Computed values

Q: What does r2SCAN give for LuSbO4 (P-1, #2)?
A: The atomic volume is 12.1 Å³/atom.

Q: What does r²SCAN+D4 give for NH4Se2Br3 (P-1, #2)?
A: The mass density is 3.35 g/cm3 and the energy above the convex hull of competing phases is 33 meV/atom.